First-principles data

GFN1-xTB (tight binding) gives 3R-WS2 in R3m (-1.5% biaxial strain in the (0001) plane) a strain energy of 5.899 meV/atom and a half-trace of the in-plane stress tensor (compression negative) of -3.827 GPa.